Calculated properties

| Crystal | Space group | Case | Theory | Remark | Result |
|---|---|---|---|---|---|
| Ga2AlAs3 (gallium aluminum arsenide) | P31m, No. 157 | - | r2SCAN meta-GGA | - | ΔE_f -0.50 eV per atom |
| BaGaSbF | P4/nmm | (101) surface, 8.3 Å film | HSE06 hybrid DFT | - | electron affinity 3.38 eV |
| intermetallic MgZr6Sn | P-6m2, No. 187 | - | GGA-PBEsol | - | mean density of states in a window of roughly ±0.4 eV centred on E_F 0.908 states/eV per atom |
| intermetallic NbIr | - | (101) slab, approximately 9 Å thick, with Mn on the outermost Nb sites | GGA-PBEsol | - | theoretical bandgap 0.00 eV |
| Hf14ReTe10 (hafnium rhenium telluride) | I4/m, No. 87 | - | rVV10 | - | mean density of states in a window of roughly ±0.4 eV centred on E_F 0.488 states/eV per atom |
| Mg2Pb3S3Se2 | Cm | neutral Pb vacancy (site 2 of 3), 30-atom cell | r2SCAN meta-GGA | - | average nearest-neighbor outward relaxation at the defect site 0.071 Å; largest host-atom relaxation distance 0.127 Å |
| (001)-oriented AgBS2 surface | P2_1, No. 4 | film thickness 14.2 Å | HSE06 hybrid DFT | - | theoretical E_g (direct) 2.208 eV |
| La3Bi2Te (lanthanum bismuth telluride) | P-3m1, No. 164 | (11-20) slab, film thickness 9.2 Å | MS0 | - | theoretical bandgap 0.00 eV |
| intermetallic InBi | P-6m2, No. 187 | - | r2SCAN meta-GGA | - | mean density of states in a window of roughly ±0.2 eV centred on E_F 0.493 states/eV per atom; mean magnitude of the group velocity on the Fermi surface 11.08 10⁵ m/s |
| intermetallic HfCo3Al2 | P-3m1, No. 164 | Ir(Co) (next to 4 Al and 4 Hf), 1 out of 18 | DFT-LDA | - | mean density of states in a window of roughly ±0.4 eV centred on E_F 0.628 states/eV per atom; spin polarization around the Fermi energy 7.88 %; total magnetization of the cell 3.447 μ_B; largest local magnetic moment (spin contribution) 0.254 μ_B |
| Co2AlGe | Fm-3m | - | optB86b-vdW | - | mean density of states in a window of roughly ±0.4 eV centred on E_F 0.508 states/eV per atom; spin polarization around the Fermi energy 14.74 %; largest local magnetic moment (spin contribution) 0.624 μ_B |
| 4H-SiC | - | W(Si) (site 1 of 2), 1 out of 16 | DFT-LDA | - | total magnetization of the cell 0.000 μ_B; largest local magnetic moment (spin contribution) 0.000 μ_B |
| BaPdS2 (barium palladium sulfide) | Cmcm, No. 63 | (110) slab, film thickness 5.7 Å | mTASK | - | theoretical bandgap 1.03 eV |
| Pb3Bi2S6 (lead bismuth sulfide) | P-1, No. 2 | V(S) (q = 0) (site 7 of 7), 44-atom cell, μ_i = μ_i(pure element) | AM05 | doubtful: it includes the strain energy of another functional's geometry | formation enthalpy 1.85 eV |
| AgIBr2 | C2/m | (100) surface, 3.7 Å film | DFT-LDA | - | theoretical E_g (direct) 0.788 eV |
| güggenite (MgCu2O3) | - | Bi(Cu), 25% Bi doping | r2SCAN meta-GGA | - | mean density of states in a window of roughly ±0.4 eV centred on E_F 0.346 states/eV per atom |
| Cs2MnSe2 | Ibam | neutral F interstitial, 30-atom cell, from the pure elements | DFT-LDA | not the ground state; doubtful: it includes the strain energy of another functional's geometry | formation enthalpy -3.23 eV |
| Sc4Nb4Bi3As (scandium niobium bismuth arsenide) | Amm2, No. 38 | - | GGA-PBEsol | - | ΔE_f -0.48 eV per atom |
| intermetallic Mg10NiRh7Bi2 | I4/mmm, No. 139 | distant dopant pair | DFT-LDA | - | mean density of states in a window of roughly ±0.4 eV centred on E_F 0.541 states/eV per atom |
| ScNbSi (scandium niobium silicide) | I4/mmm, No. 139 | (100) slab, film thickness 7.7 Å | HSE06 hybrid DFT | doubtful: it includes the strain energy of another functional's geometry | surface energy γ 2.06 J/m² |
| Ta2Pt3S2Se8 | P-1, No. 2 | Nb(Ta), 1 out of 4 | optB88-vdW | - | mean density of states in a window of roughly ±0.4 eV centred on E_F 0.311 states/eV per atom |
| Ta2WMoP4 (tantalum tungsten molybdenum phosphide) | P-6m2, No. 187 | Zr(Ta), 1 out of 8 | HSE06 hybrid DFT | - | mean density of states in a window of roughly ±0.4 eV centred on E_F 0.338 states/eV per atom |
| intermetallic Ti4Rh5Cu | P4/mmm, No. 123 | V(Cu) (q = 0), 40-atom cell, μ_i = μ_i(pure element) | GGA-PBEsol | - | formation enthalpy 1.11 eV |
| Fe2Ir3Zn | P4/mmm | (101) surface, 10.4 Å film | PBEsol+DMFT | - | largest persistent d-electron local moment in the paramagnet 2.504 μ_B; largest instantaneous d-shell moment m_inst 2.769 μ_B |